Within r2SCAN, a Ga atom (bonded to 4 O; 3.79 Å from the defect) at an O vacancy holding one H (charge -1; as H on metal; the missing O was bonded to 2 In, 1 Ga and 1 Zn; nearest metals Ga at 1.8 Å, Zn at 1.9 Å, In at 2.3 Å, In at 3.5 Å and In at 3.6 Å) in amorphous InGaZnO4 (cooled at 270 K/ps) (remark: such values missed their lab check; a learned potential made the glass; metals trap two of the electrons, and in HSE06 such forms are almost never as stable as charge +1; includes a lasting rearrangement of the glass) is found to have a quadrupole coupling C_Q of ⁷¹Ga of 15.9 MHz and a field-gradient asymmetry η of 0.84.